Task: estimate the r²SCAN result for Ba3Rh7In2 (space group R-3m).
Answer: worst-axis ρ0λ 48.0 ×10⁻¹⁶ Ω m²